Simulation summary

| formula | symmetry | method | OH adsorption energy (HSE06+D4) [eV] |
|---|---|---|---|
| (210) ZrNiGe surface | Pnma | the study of adsorption in HSE06+D4 (starting from r2SCAN's structures) | -1.245 |
| (100) beta-Ga2O3 surface | C2/m | the study of adsorption in HSE06+D4 (starting from r2SCAN's structures) | 2.33 |